The etch step (*O)2Si(OH)2 + H2O(g) → (*O)Si(OH)3 + *OH (H2O breaking the Si-O back bond, with a neighbouring group of the surface as the proton's relay; once the site has reacted with 1 H2O) on amorphous Si2N2O with 1.7 × 10¹⁴ NH2/cm², 3.4 × 10¹⁴ OH/cm² and 3.4 × 10¹⁴ NH/cm² (initial d(Si-O) = 1.60, 1.63, 1.63, 1.63 Å at the reacting Si, 1.63 Å bond broken, cell area 1.18 nm²) was studied in HSE06-D3(BJ)//r2SCAN+rVV10 (remark: not checked against measurements; its edge-sharing tetrahedra may be unusually reactive; one patch of a glass that a learned potential made; one site of one small amorphous model; the surface is metastable, as it has a lower form), where its reaction energy ΔEr (product relative to isolated reactants) equals -0.46 eV.